First-principles data

Within HSE06, a two-dimensional structure of orthorhombic ScInTe₃ in Cmc2₁, No. 36 (1 ML) (remark: doubtful: it includes the strain energy of another functional's geometry) is found to have a formation energy of -0.94 eV per atom.

The (100) surface of Sr2Pt2Al3 in C2/m (4.9 Å film) was studied in SOGGA (remark: doubtful: it includes the strain energy of another functional's geometry), where its surface energy equals 1.04 J/m².

orthorhombic TiCu₂Ni₃ in Imm2, No. 44 was studied in LDA, where its formation energy equals -0.16 eV per atom.

Within r2SCAN+D4, Te incorporated on the P sublattice (Te_P) in trigonal BaAlP₂O₈ in P-3m1, No. 164 (doped with 25% tellurium) is found to have a density of states within about 0.4 eV of the Fermi level of 0.371 states/eV per atom.